{"formula": "MnGe3O8", "sg": "Cmmm", "xc": "r2SCAN", "density [g/cm³]": 5.97, "energy above competing phases [meV/atom]": 5, "cohesive energy [eV/atom]": 4.99}